First-principles data

* (010) Ti4W surface [P21/m, #11], 4.6 Å film: PET-MAD-S 1.6 (machine-learned potential) surface energy γ 2.21 J m-2
* (100) Mn2CrGeN surface [I4/mcm, #140], 10.3 Å film: DFT (PBEsol) (remark: doubtful) surface energy γ 2.08 J m-2